Computed values

ordered In0.2Ga0.8S (Pnnm), temperature: 300 | Boltzmann equation in r2SCAN+rVV10 | mean relative phonon linewidth at 300 K (dispersion-corrected r2SCAN) 0.7 % | Wigner coherence term as a fraction of the total lattice thermal conductivity at 300 K (r2SCAN, Boltzmann transport) 2.00 %
CdCuMnO6Pt (Pmma), temperature: 300 | Boltzmann equation in r2SCAN+rVV10 | mean relative phonon linewidth at 300 K (dispersion-corrected r2SCAN) 0.9 % | Wigner coherence term as a fraction of the total lattice thermal conductivity at 300 K (r2SCAN, Boltzmann transport) 1.93 %
Ca2Cd3Sb6Sr4 (Pm), temperature: 300 | Boltzmann equation in r2SCAN+rVV10 | mean relative phonon linewidth at 300 K (dispersion-corrected r2SCAN) 2.8 % | proportion of κ_lat due to interband phonon tunnelling at 300 K (r2SCAN with vdW interactions) 36 %
Ag7Cd3Ga9Te20 (R3), temperature: 300 | Boltzmann equation in r2SCAN+rVV10 | mean relative phonon linewidth at 300 K (dispersion-corrected r2SCAN) 9.6 %
O3SbV (R-3), temperature: 300 | Boltzmann equation in r2SCAN+rVV10 | mean relative phonon linewidth at 300 K (dispersion-corrected r2SCAN) 1.1 % | Wigner coherence term as a fraction of the total lattice thermal conductivity at 300 K (r2SCAN, Boltzmann transport) 0.80 %
AgCsSiTe3 (P2221) | Boltzmann equation in r2SCAN+rVV10 | mean relative phonon linewidth at 300 K (dispersion-corrected r2SCAN) 16.1 %
Ag2CoS4Sn (I-4), temperature: 300 | Boltzmann equation in r2SCAN+rVV10 | mean relative phonon linewidth at 300 K (dispersion-corrected r2SCAN) 3.2 % | Wigner coherence term as a fraction of the total lattice thermal conductivity at 300 K (r2SCAN, Boltzmann transport) 11.24 %
gamma-FeHO2 (Cmc21), temperature: 300 | Boltzmann equation in r2SCAN+rVV10 | mean relative phonon linewidth at 300 K (dispersion-corrected r2SCAN) 2.6 % | Wigner coherence term as a fraction of the total lattice thermal conductivity at 300 K (r2SCAN, Boltzmann transport) 2.57 %
Ca2HgSb2 (Cmc21), temperature: 300 | Boltzmann equation in r2SCAN+rVV10 | mean relative phonon linewidth at 300 K (dispersion-corrected r2SCAN) 14.0 %